First-principles data

Task: estimate the DFT (PBEsol) result for calcium at the indium position (Ca$_{In}$) in GaInO$_4$Zn in R3m (1 of 4 replaced).
Answer: ΔE$_{sub}$ -1.04 eV

Task: estimate the r2SCAN meta-GGA result for tantalum at the niobium position (Ta$_{Nb}$) (site 1 of 5) in Nb$_{10}$Ti in C2/m (1 of 30 replaced).
Answer: ΔE$_{sub}$ 0.02 eV

Task: estimate the HSE06 hybrid DFT result for zinc at the aluminum position (Zn$_{Al}$) in Al$_3$CuSi$_2$Zr$_3$ in P31m (1 of 9 replaced).
Answer: ΔE$_{sub}$ 0.44 eV

Q: What does r2SCAN meta-GGA give for cadmium at the vanadium position (Cd$_{V}$) in D022 Al$_3$V (1 of 9 replaced)?
A: The ΔE$_{sub}$ is 3.25 eV.

Q: What does MS1 give for sulfur at the oxygen position (S$_{O}$) (6-fold site) in Ac$_2$O$_3$ in P$\bar{3}$m1 (1 of 27 replaced) (remark: doubtful: it includes the strain energy of another functional's geometry)?
A: The ΔE$_{sub}$ is 2.11 eV.

Q: What does r2SCAN meta-GGA give for Cd substituting for In in Mg2NbIn in P4/mmm (1 in 8)?
A: The ΔE$_{sub}$ is 0.46 eV.

Task: estimate the DFT-LDA result for Al substituting for Ga (next to 1 Ga and 3 S) in InGa3Se3S in R3m (1 in 12) (remark: doubtful: it includes the strain energy of another functional's geometry).
Answer: ΔE$_{sub}$ -0.54 eV

Q: What does DFT (PBEsol) give for I substituting for Se in Ag3NO3Se in R3c (1 in 4)?
A: The ΔE$_{sub}$ is 2.00 eV.

Q: What does DFT (PBEsol) give for nitrogen at the carbon position (N$_{C}$) in trigonal CTi$_2$ in R$\bar{3}$m (1 of 12 replaced) (remark: doubtful: it relaxed to a cell whose proportions differ from the given one's by over 8%)?
A: The ΔE$_{sub}$ is -2.11 eV.

Task: estimate the DFT (PBEsol) result for lithium at the magnesium position (Li$_{Mg}$) in Ag$_4$CaMg in F$\bar{4}$3m (1 of 4 replaced).
Answer: ΔE$_{sub}$ 0.07 eV

Q: What does DFT (PBEsol) give for platinum at the ruthenium position (Pt$_{Ru}$) in LaRuSi$_2$ in P2$_1$/m (1 of 8 replaced)?
A: The ΔE$_{sub}$ is -0.60 eV.

Task: estimate the AM05 result for iodine at the selenium position (I$_{Se}$) (next to 4 Cd) in Cd$_2$S$_2$SeZn in R3 (1 of 4 replaced) (remark: doubtful: it includes the strain energy of another functional's geometry).
Answer: ΔE$_{sub}$ 1.42 eV

Task: estimate the PET-OMat-S (machine-learned potential) result for C substituting for N (site 3 of 6) in ZrTiN2 in P4mm (1 in 24).
Answer: ΔE$_{sub}$ 1.76 eV

Task: estimate the BLYP result for copper at the nickel position (Cu$_{Ni}$) in Al$_4$IrNi$_2$Rh in P4/mmm (1 of 8 replaced) (remark: doubtful: it includes the strain energy of another functional's geometry).
Answer: ΔE$_{sub}$ 0.80 eV

Task: estimate the HSE06 hybrid DFT result for hafnium at the tantalum position (Hf$_{Ta}$) in A15 SnTa$_3$ (1 of 24 replaced).
Answer: ΔE$_{sub}$ 0.21 eV

Q: What does DFT (PBEsol) give for cadmium at the copper position (Cd$_{Cu}$) in CuF$_3$ in Im$\bar{3}$ (1 of 8 replaced)?
A: The ΔE$_{sub}$ is -0.94 eV.

Task: estimate the r2SCAN meta-GGA result for carbon at the nitrogen position (C$_{N}$) in N$_2$PtY$_2$ in I4/mmm (1 of 10 replaced).
Answer: ΔE$_{sub}$ 2.97 eV

Task: estimate the HSE06 hybrid DFT result for Co substituting for Ni in Ni3ZnSi2 in P6/mmm (1 in 18) (remark: doubtful: it includes the strain energy of another functional's geometry).
Answer: ΔE$_{sub}$ 0.73 eV

Q: What does PET-OMat-S (machine-learned potential) give for antimony at the selenium position (Sb$_{Se}$) in AgMgO$_6$Se$_2$ in C2/m (1 of 6 replaced)?
A: The ΔE$_{sub}$ is 0.11 eV.

Q: What does r2SCAN meta-GGA give for platinum at the palladium position (Pt$_{Pd}$) (next to 3 Ga, 4 Pd, 3 Sc and 1 Zr) in Ga$_2$Pd$_4$ScZr in P$\bar{6}$m2 (1 of 16 replaced)?
A: The ΔE$_{sub}$ is -0.61 eV.

Q: What does HSE06+D3(BJ) give for chlorine at the iodine position (Cl$_{I}$) in Br$_2$IZr in Amm2 (1 of 8 replaced)?
A: The ΔE$_{sub}$ is -0.72 eV.

Task: estimate the HSE06 hybrid DFT result for Lu substituting for Ti in Ba2TiO4 in P21/c (1 in 4).
Answer: ΔE$_{sub}$ 3.96 eV

Q: What does r2SCAN meta-GGA give for lead at the indium position (Pb$_{In}$) (site 4 of 6) in As$_4$In$_6$PSb in P3m1 (1 of 18 replaced) (remark: doubtful)?
A: The ΔE$_{sub}$ is 1.21 eV.

Q: What does HSE06 hybrid DFT give for Pb substituting for Al in TaFe2Al in P4/mmm (1 in 8) (remark: doubtful: it includes the strain energy of another functional's geometry)?
A: The ΔE$_{sub}$ is 4.39 eV.